Relaxed structures from a DFT study of a C vacancy near the interface of nitrided SiO2 on the polar faces of 4H-SiC

They can include metastable forms and reference structures, such as a clean host or a free molecule. Learned potentials proposed many of the starting structures, and made any amorphous part.

A periodic cell (C165H6N26O124Si244), relaxed in HSE06:
565
Lattice="10.6704 11.089 0 -11.524 11.089 0 -0.4669 -0.38 26.8402" pbc="T T T"
C 7.573 11.83 0.549
C -3.528 11.808 0.574
C 3.3 7.315 0.709
C 0.215 7.968 0.7
C -9.467 13.181 0.735
C 1.604 13.171 0.747
C 2.871 18.397 0.707
C -0.213 19.056 0.685
C -0.948 2.97 0.819
C -4.751 6.536 0.768
C -5.171 17.635 0.768
C 1.244 5.086 0.899
N -2.714 8.805 0.917
N 8.394 8.844 0.854
N -5.681 9.583 0.9
N 5.414 9.594 0.885
N -0.551 10.994 0.934
N 10.566 11.012 0.903
C -1.404 14.062 0.859
C 0.795 16.164 0.888
N -1.832 5.847 1.034
N -8.633 10.27 0.965
N 2.454 10.272 0.971
N -6.501 12.486 0.96
N 4.585 12.491 0.952
N -4.414 14.722 1.032
N 6.681 14.724 0.993
N -7.286 15.406 1.047
N 3.775 15.391 1.002
N -2.268 16.938 1.03
Si 7.117 10.05 1.246
Si -6.062 7.871 1.308
Si 5.037 7.879 1.296
Si -1.044 9.308 1.323
Si -3.985 10.023 1.285
Si -1.794 12.246 1.347
Si 9.32 12.256 1.319
Si 1.575 19.658 1.345
Si -1.461 20.419 1.283
Si 0.787 3.358 1.447
Si -3.039 7.095 1.425
Si 2.001 8.571 1.353
Si -6.946 10.777 1.391
Si 4.145 10.781 1.385
Si -9.926 11.443 1.376
Si 1.153 11.433 1.39
Si -4.829 13.011 1.388
Si 6.263 13.021 1.366
Si -7.737 13.704 1.402
Si 3.336 13.699 1.392
Si 2.525 16.623 1.448
Si -3.457 18.221 1.373
Si -2.307 4.161 1.453
Si 2.975 5.545 1.47
Si -0.142 6.272 1.492
Si 0.336 14.445 1.466
Si -2.756 15.27 1.503
Si -5.639 15.904 1.511
Si 5.424 15.888 1.458
Si -0.578 17.358 1.48
C -6.098 7.785 3.219
C 5.004 7.796 3.206
C 2.001 8.513 3.248
C -0.965 9.254 3.232
C -3.961 10.04 3.209
C 7.14 10.085 3.169
C -1.845 12.247 3.245
C 9.271 12.253 3.22
C -3.514 18.261 3.214
C 1.573 19.601 3.24
C -1.374 20.378 3.192
C 0.767 3.355 3.312
C -2.253 4.108 3.316
C 2.915 5.587 3.336
C -0.101 6.304 3.341
C -3.109 7.07 3.297
C -6.947 10.746 3.273
C 4.146 10.753 3.268
C -9.927 11.496 3.261
C 1.151 11.485 3.276
C -4.804 12.958 3.273
C 6.288 12.976 3.254
C -7.784 13.704 3.29
C 3.283 13.699 3.284
C 0.307 14.447 3.332
C 5.435 15.935 3.321
C 2.457 16.667 3.313
C -0.541 17.396 3.327
C -2.718 15.243 3.395
C -5.603 15.963 3.4
Si 6.704 8.367 3.823
Si 8.851 10.519 3.837
Si 0.315 1.627 3.894
Si 2.476 3.847 3.936
Si -0.535 4.576 3.937
Si -3.533 5.342 3.936
Si 1.613 6.801 3.931
Si -1.396 7.549 3.922
Si -4.392 8.305 3.878
Si -7.383 9.015 3.878
Si 3.719 9.021 3.875
Si 0.728 9.751 3.892
Si -2.256 10.499 3.869
Si -5.241 11.235 3.901
Si 5.854 11.262 3.88
Si -8.221 11.977 3.912
Si 2.861 11.974 3.909
Si -0.131 12.71 3.91
Si -3.123 13.467 3.931
Si 7.987 13.463 3.897
Si -6.069 14.197 3.939
Si 4.999 14.199 3.912
Si 2.018 14.935 3.935
Si 4.158 17.164 3.921
Si 1.165 17.89 3.918
Si -1.803 18.686 3.869
Si 0.312 20.856 3.873
Si 4.625 6.083 3.951
Si -0.997 15.68 3.966
Si -3.91 16.629 4.02
C 6.691 8.334 5.725
C 8.843 10.499 5.742
C 0.308 1.616 5.784
C 2.468 3.833 5.816
C -0.536 4.571 5.813
C -3.537 5.325 5.814
C 4.709 6.02 5.832
C 1.633 6.782 5.817
C -1.392 7.529 5.806
C -4.398 8.268 5.783
C -7.393 8.991 5.782
C 3.727 8.994 5.78
C 0.735 9.733 5.787
C -2.257 10.459 5.772
C -5.255 11.186 5.798
C 5.849 11.246 5.778
C -8.236 11.95 5.802
C 2.862 11.963 5.798
C -0.139 12.696 5.798
C -3.131 13.37 5.81
C 7.986 13.451 5.788
C -6.101 14.111 5.813
C 4.993 14.192 5.798
C 1.981 14.93 5.814
C -1.103 15.672 5.838
C 4.146 17.15 5.805
C 1.142 17.872 5.805
C -1.81 18.665 5.75
C 0.306 20.833 5.769
Si -3.546 18.141 6.197
Si 0.749 3.339 6.415
Si -2.257 4.089 6.41
Si 2.943 5.546 6.433
Si -0.101 6.299 6.418
Si -3.108 7.043 6.426
Si -6.104 7.777 6.425
Si 5.029 7.777 6.417
Si 2.025 8.511 6.431
Si -0.97 9.247 6.422
Si -3.965 9.977 6.419
Si 7.135 10.023 6.388
Si -6.964 10.71 6.423
Si 4.148 10.729 6.412
Si -9.942 11.458 6.401
Si 1.154 11.46 6.407
Si -1.834 12.171 6.413
Si 9.267 12.211 6.388
Si -4.83 12.888 6.437
Si 6.276 12.961 6.416
Si -7.801 13.668 6.429
Si 3.283 13.695 6.417
Si 0.248 14.433 6.424
Si 5.423 15.916 6.427
Si 2.436 16.652 6.421
Si -0.588 17.396 6.408
Si 1.571 19.595 6.422
Si -1.402 20.366 6.394
Si -2.885 15.095 6.48
Si -5.534 15.753 6.499
C -3.561 18.065 8.182
C -1.407 1.1 8.266
C 0.741 3.331 8.295
C -2.267 4.086 8.28
C -5.25 4.817 8.313
C 2.894 5.552 8.305
C -0.123 6.303 8.292
C -3.111 7.037 8.317
C -6.106 7.768 8.315
C 5.003 7.768 8.304
C -9.098 8.502 8.319
C 2.014 8.505 8.326
C -0.972 9.25 8.314
C -3.969 9.979 8.311
C 7.127 9.987 8.279
C -6.962 10.711 8.318
C 4.143 10.722 8.307
C -9.945 11.443 8.28
C 1.158 11.448 8.285
C -1.835 12.174 8.289
C -4.822 12.925 8.326
C 6.28 12.948 8.303
C -7.794 13.675 8.304
C 3.302 13.69 8.292
C 0.296 14.42 8.3
C -2.711 15.14 8.33
C 2.445 16.646 8.297
C -0.573 17.391 8.28
C -1.409 20.339 8.285
C -5.679 15.867 8.363
Si -1.002 2.832 8.862
Si -3.964 3.588 8.933
Si 1.173 5.089 8.89
Si -1.822 5.798 8.933
Si -4.823 6.539 8.946
Si -2.68 8.761 8.946
Si 5.424 9.487 8.934
Si -11.647 10.973 8.925
Si -0.54 10.971 8.943
Si -3.537 11.698 8.948
Si 7.562 11.71 8.921
Si 4.57 12.451 8.934
Si -9.492 13.154 8.891
Si 1.605 13.163 8.886
Si -1.433 13.905 8.881
Si 3.715 15.412 8.948
Si 0.727 16.18 8.886
Si -2.27 16.871 8.904
Si -5.249 17.608 8.916
Si -0.142 19.1 8.941
Si -3.122 19.824 8.871
Si -7.813 7.271 8.956
Si 3.299 7.271 8.955
Si 0.3 8.014 8.955
Si -5.678 9.483 8.952
Si -8.673 10.223 8.955
Si 2.434 10.23 8.954
Si -6.532 12.436 8.951
Si -4.399 14.648 8.984
Si -7.385 15.394 8.966
C -1.012 2.826 10.709
C 1.168 5.1 10.749
C -9.481 13.143 10.749
C 1.619 13.149 10.746
C -1.438 13.907 10.726
C 0.734 16.189 10.746
C -3.958 3.59 10.825
C -1.822 5.793 10.833
C -4.821 6.537 10.839
C -2.68 8.77 10.837
C 5.413 9.475 10.832
C -11.638 10.979 10.828
C -0.533 10.981 10.845
C -3.536 11.708 10.842
C 7.561 11.711 10.816
C -6.535 12.441 10.843
C 4.566 12.448 10.827
C -2.261 16.878 10.813
C -5.245 17.619 10.819
C -0.151 19.095 10.847
C -3.117 19.84 10.784
C -7.82 7.261 10.86
C 3.283 7.26 10.859
C 0.282 8.009 10.861
C -5.684 9.473 10.85
C -8.678 10.217 10.864
C 2.425 10.222 10.863
C -4.389 14.663 10.86
C -7.383 15.402 10.869
C 3.719 15.411 10.855
Si 0.732 3.326 11.139
Si 0.305 14.414 11.143
Si -1.39 1.134 11.424
Si -2.23 4.056 11.432
Si -3.105 7.039 11.435
Si 7.12 9.984 11.427
Si -1.814 12.219 11.444
Si 6.274 12.953 11.43
Si -2.659 15.14 11.438
Si -3.537 18.122 11.418
Si -1.415 20.354 11.45
Si -5.232 4.814 11.475
Si 2.844 5.531 11.492
Si -0.118 6.268 11.488
Si -6.113 7.741 11.492
Si 4.99 7.74 11.479
Si -9.118 8.484 11.479
Si 1.988 8.487 11.483
Si -0.977 9.271 11.478
Si -3.979 9.987 11.46
Si -6.961 10.713 11.464
Si 4.142 10.718 11.453
Si -9.94 11.471 11.498
Si 1.165 11.476 11.502
Si -4.828 12.942 11.455
Si -7.824 13.675 11.468
Si 3.278 13.683 11.457
Si -5.662 15.899 11.479
Si 2.414 16.622 11.487
Si -0.556 17.356 11.476
C 0.733 3.322 12.862
C 0.308 14.41 12.865
C -1.371 1.162 13.321
C -2.194 4.041 13.349
C -3.098 7.051 13.298
C -3.991 9.999 13.344
C 7.111 9.999 13.315
C 4.138 10.703 13.342
C -1.797 12.251 13.34
C -4.844 12.96 13.319
C 6.257 12.965 13.298
C -3.526 18.139 13.283
C -5.191 4.824 13.389
C 2.822 5.494 13.428
C -0.129 6.244 13.44
C -6.132 7.711 13.412
C 4.969 7.712 13.401
C -9.135 8.474 13.363
C 1.967 8.476 13.367
C -0.986 9.306 13.385
C -6.964 10.7 13.353
C -7.84 13.691 13.373
C 3.262 13.695 13.365
C -2.62 15.131 13.355
C -5.62 15.913 13.391
C 2.395 16.583 13.424
C -0.56 17.332 13.431
C -1.419 20.39 13.362
C -9.937 11.496 13.484
C 1.166 11.499 13.488
Si 0.355 1.831 13.882
Si -2.69 2.348 13.912
Si 2.207 3.727 13.881
Si -0.375 4.373 13.89
Si -3.43 5.324 13.918
Si 6.7 8.257 13.95
Si -7.42 8.971 13.922
Si 3.684 8.973 13.918
Si -2.297 10.546 13.947
Si 8.8 10.545 13.924
Si 5.83 11.242 13.929
Si -0.068 12.922 13.89
Si -3.119 13.439 13.925
Si 1.784 14.817 13.88
Si -0.8 15.463 13.891
Si -3.861 16.415 13.914
Si -1.85 18.664 13.942
Si -6.547 5.952 14.049
Si -1.419 7.576 13.954
Si -4.4 8.253 13.967
Si -5.273 11.239 13.95
Si -8.194 11.967 14.004
Si 2.91 11.97 13.996
Si -6.106 14.209 13.99
Si 4.996 14.209 13.982
Si 4.551 5.954 14.05
Si 1.565 6.725 14.08
Si -10.387 9.733 14.051
Si 0.719 9.736 14.062
Si 1.134 17.813 14.075
C 0.728 3.289 15.175
C 0.309 14.383 15.178
H -4.388 8.244 15.447
H 6.716 8.259 15.43
O -2.705 2.18 15.55
O -3.13 5.448 15.53
O -7.622 8.929 15.543
O 3.488 8.929 15.54
O -3.57 16.547 15.526
O -2.554 10.734 15.581
O 8.546 10.728 15.559
O -7.886 12.052 15.626
O 3.218 12.053 15.618
O -3.137 13.275 15.563
O 4.55 5.671 15.691
N -1.588 7.775 15.667
N -5.228 11.496 15.692
N 5.875 11.495 15.672
N 4.952 14.188 15.745
O 4.122 16.754 15.688
N -2.023 18.866 15.655
N 0.74 9.422 15.807
N -6.154 14.191 15.75
N 0.299 20.512 15.797
N 1.632 6.791 15.859
N 1.195 17.88 15.854
Si -3.607 11.842 16.189
Si 7.495 11.835 16.174
H 0.71 3.259 16.262
Si -8.98 8.434 16.276
Si 2.132 8.433 16.279
Si -6.472 12.553 16.288
Si 4.633 12.55 16.28
H 0.293 14.356 16.265
Si -2.102 6.318 16.426
Si -2.54 17.414 16.421
O -0.733 5.443 16.697
Si -0.612 8.774 16.693
Si -6.51 15.584 16.731
Si 4.592 15.58 16.728
O -1.172 16.535 16.692
Si -1.052 19.866 16.684
Si 0.613 6.257 17.177
Si 0.174 17.348 17.171
O -4.973 5.181 17.706
O -2.871 6.766 17.744
O 0.032 7.682 17.717
O -5.4 16.268 17.707
O -3.308 17.867 17.739
O -0.407 18.774 17.71
O -8.529 8.441 17.805
O 2.586 8.434 17.807
O -1.3 9.699 17.827
O 7.488 11.947 17.753
O -3.611 11.962 17.767
O -7.597 15.022 17.838
O 3.505 15.015 17.833
O -1.74 20.791 17.82
O -6.625 12.606 17.903
O 4.477 12.601 17.896
Si -4.217 6.351 18.519
Si -4.646 17.439 18.521
O 1.156 5.661 18.608
O 0.72 16.752 18.602
O -5.128 7.679 18.695
O 5.96 7.671 18.707
Si 3.568 13.667 18.743
O 0.279 0.664 18.825
O -0.164 11.763 18.839
Si -7.528 13.675 18.75
O 2.082 13.075 18.936
O -9.012 13.082 18.952
Si -1.085 10.478 19.221
Si -1.508 21.568 19.212
Si -8.637 8.862 19.343
Si 2.458 8.864 19.341
O -5.081 10.345 19.306
O 6.028 10.336 19.305
Si -3.905 11.466 19.265
Si 7.195 11.465 19.255
O -9.028 10.428 19.375
O 2.052 10.427 19.359
Si -9.804 11.837 19.564
Si 1.286 11.839 19.559
Si -5.566 8.844 19.732
Si 5.527 8.843 19.739
O -2.537 10.811 19.768
O 8.572 10.834 19.768
O -3.655 5.818 19.929
O -4.077 16.898 19.924
Si 0.681 6.385 20.022
O -7.156 8.772 19.966
O 3.936 8.79 19.973
Si 0.252 17.473 20.02
O -0.954 6.21 20.121
O 1.422 7.848 20.074
O -4.102 12.807 20.139
O 6.983 12.811 20.118
O -1.383 17.302 20.123
O 0.996 18.934 20.075
O -6.908 13.87 20.22
O 4.174 13.863 20.219
O -0.378 9.842 20.574
O -0.803 20.926 20.564
Si -2.292 5.511 20.745
Si -2.718 16.6 20.749
O -2.18 3.882 20.834
O -2.598 14.973 20.851
O -4.887 8.482 21.143
O 6.195 8.477 21.155
O -10.103 11.975 21.162
O 1.002 11.977 21.161
Si -3.19 2.704 21.316
Si -3.609 13.795 21.333
O 1.193 5.688 21.397
O 0.764 16.768 21.392
Si -6.397 13.706 21.74
Si 4.691 13.698 21.737
Si -10.887 10.705 21.828
Si 0.214 10.712 21.834
O -4.981 14.48 21.876
O 6.109 14.472 21.868
O -2.524 6.1 22.223
O -3.466 10.42 22.172
O 7.619 10.42 22.159
O -6.076 12.176 22.182
O 5.009 12.165 22.172
O -2.96 17.2 22.22
O -2.467 1.843 22.483
Si -4.475 9.214 22.503
Si 6.614 9.218 22.509
O -2.894 12.935 22.506
O -7.533 14.223 22.747
O -0.57 0.084 22.768
O -9.839 9.948 22.806
O 1.263 9.955 22.811
O -0.99 11.186 22.777
O 3.564 14.21 22.76
Si 1.3 5.798 23.001
Si -2.549 11.436 23.014
Si 8.543 11.434 22.996
Si 0.865 16.877 22.996
O -5.749 9.828 23.274
O 5.347 9.834 23.29
O -3.747 8.147 23.424
O 7.35 8.157 23.43
O 1.835 4.379 23.524
Si -3.356 6.598 23.491
O 2.357 6.924 23.464
O 1.418 15.468 23.523
Si -3.79 17.695 23.492
O 1.905 18.018 23.461
Si -6.225 11.337 23.557
Si 4.869 11.344 23.559
O -4.689 5.702 23.692
O -5.126 16.804 23.692
O -0.522 17.202 23.748
O -0.08 6.145 23.756
O -7.785 11.31 23.886
O 3.312 11.317 23.906
Si 3.187 3.679 24.026
Si 2.761 14.761 24.037
Si -9.058 10.377 24.166
Si 2.037 10.383 24.175
O -2.898 11.124 24.58
O 8.193 11.131 24.563
O -6.513 7.325 24.672
O 4.589 7.335 24.711
O 4.188 4.705 24.769
Si -5.803 5.875 24.837
Si 5.29 5.877 24.843
O -2.446 6.544 24.805
Si -8.107 7.535 24.796
Si 2.992 7.538 24.807
O -5.374 11.966 24.804
O 5.726 11.997 24.79
O 3.773 15.781 24.779
O -2.879 17.633 24.806
O -8.54 9.066 24.929
O 2.55 9.067 24.934
Si -0.957 6.075 25.113
O -9.996 11.249 25.142
O 1.089 11.251 25.145
O -8.862 13.649 25.069
O 2.209 13.652 25.079
Si -1.394 17.148 25.108
O -0.029 2.19 25.236
O -0.488 13.269 25.27
O -2.796 2.395 25.361
O -3.249 13.468 25.392
O -1.089 4.498 25.494
Si -3.914 11.967 25.537
Si 7.19 11.991 25.517
O -1.544 15.576 25.498
Si 1.448 1.68 25.697
Si 0.998 12.767 25.71
Si -1.338 2.939 25.844
Si -1.796 14.025 25.876
O 2.542 6.731 26.149
O -0.293 7.168 26.147
O 2.129 17.818 26.143
O -0.713 18.24 26.134
O -4.993 5.896 26.227
O -5.43 16.944 26.235
H 0.368 15.774 26.639
H 0.825 4.718 26.65
